Cu₂TiSe₃ (C2/m, monoclinic) by r²SCAN → electron-phonon coupling λ with 0.05 holes per atom in r2SCAN 0.246, logarithmic mean energy of the phonons that couple with 0.05 holes per atom in r2SCAN 13.3 meV, superconducting temperature by anisotropic theory with 0.05 holes per atom in r2SCAN 0.0 K, superconducting temperature with 0.05 holes per atom in r2SCAN 0.0 K
beta-CuSCN (R3m, rhombohedral) by r²SCAN → electron-phonon coupling λ with 0.05 holes per atom in r2SCAN 0.102, logarithmic mean energy of the phonons that couple with 0.05 holes per atom in r2SCAN 13.4 meV, superconducting temperature by anisotropic theory with 0.05 holes per atom in r2SCAN 0.0 K, superconducting temperature with 0.05 holes per atom in r2SCAN 0.0 K
LiBeAs (P4/nmm, tetragonal) by r²SCAN → electron-phonon coupling λ with 0.05 holes per atom in r2SCAN 0.434, logarithmic mean energy of the phonons that couple with 0.05 holes per atom in r2SCAN 26.0 meV, superconducting temperature by anisotropic theory with 0.05 holes per atom in r2SCAN 1.6 K, superconducting temperature with 0.05 holes per atom in r2SCAN 1.5 K
anti-ReO3 Cu₃N by r²SCAN → electron-phonon coupling λ with 0.05 holes per atom in r2SCAN 0.202, logarithmic mean energy of the phonons that couple with 0.05 holes per atom in r2SCAN 13.6 meV, superconducting temperature by anisotropic theory with 0.05 holes per atom in r2SCAN 0.0 K, superconducting temperature with 0.05 holes per atom in r2SCAN 0.0 K
AlGeTe (R-3m, rhombohedral) by r²SCAN → electron-phonon coupling λ with 0.05 holes per atom in r2SCAN 0.603, logarithmic mean energy of the phonons that couple with 0.05 holes per atom in r2SCAN 10.0 meV, superconducting temperature by anisotropic theory with 0.05 holes per atom in r2SCAN 2.5 K, superconducting temperature with 0.05 holes per atom in r2SCAN 2.3 K
Cu₂HgGeSe₂S₂ (C2, monoclinic) by r²SCAN → electron-phonon coupling λ with 0.05 holes per atom in r2SCAN 0.141, logarithmic mean energy of the phonons that couple with 0.05 holes per atom in r2SCAN 11.2 meV, superconducting temperature by anisotropic theory with 0.05 holes per atom in r2SCAN 0.0 K, superconducting temperature with 0.05 holes per atom in r2SCAN 0.0 K
SnTe (Pnma) by r²SCAN → electron-phonon coupling λ with 0.05 holes per atom in r2SCAN 0.438, logarithmic mean energy of the phonons that couple with 0.05 holes per atom in r2SCAN 5.7 meV, superconducting temperature by anisotropic theory with 0.05 holes per atom in r2SCAN 0.3 K, superconducting temperature with 0.05 holes per atom in r2SCAN 0.4 K [lab value: SnTe (Fm-3m): superconducting temperature 0.21 K (2e+21 carriers per cm³)]
GeSb₂Se₄ (R3m, rhombohedral) by r²SCAN → electron-phonon coupling λ with 0.05 holes per atom in r2SCAN 0.387, logarithmic mean energy of the phonons that couple with 0.05 holes per atom in r2SCAN 8.8 meV, superconducting temperature by anisotropic theory with 0.05 holes per atom in r2SCAN 0.3 K, superconducting temperature with 0.05 holes per atom in r2SCAN 0.3 K
chalcopyrite CdSiAs₂ by r²SCAN → electron-phonon coupling λ with 0.05 holes per atom in r2SCAN 0.391, logarithmic mean energy of the phonons that couple with 0.05 holes per atom in r2SCAN 15.4 meV, superconducting temperature by anisotropic theory with 0.05 holes per atom in r2SCAN 0.6 K, superconducting temperature with 0.05 holes per atom in r2SCAN 0.5 K
ordered In₀.₅Al₀.₅Sb (P-4m2, tetragonal) by r²SCAN → electron-phonon coupling λ with 0.05 holes per atom in r2SCAN 0.239, logarithmic mean energy of the phonons that couple with 0.05 holes per atom in r2SCAN 12.1 meV, superconducting temperature by anisotropic theory with 0.05 holes per atom in r2SCAN 0.0 K, superconducting temperature with 0.05 holes per atom in r2SCAN 0.0 K
AgCuHgSnTe₄ (I-4, tetragonal) by r²SCAN → electron-phonon coupling λ with 0.05 holes per atom in r2SCAN 0.144, logarithmic mean energy of the phonons that couple with 0.05 holes per atom in r2SCAN 5.9 meV, superconducting temperature by anisotropic theory with 0.05 holes per atom in r2SCAN 0.0 K, superconducting temperature with 0.05 holes per atom in r2SCAN 0.0 K
CdZnSn₂Sb₄ (I-4, tetragonal) by r²SCAN → electron-phonon coupling λ with 0.05 holes per atom in r2SCAN 0.21, logarithmic mean energy of the phonons that couple with 0.05 holes per atom in r2SCAN 9.0 meV, superconducting temperature by anisotropic theory with 0.05 holes per atom in r2SCAN 0.0 K, superconducting temperature with 0.05 holes per atom in r2SCAN 0.0 K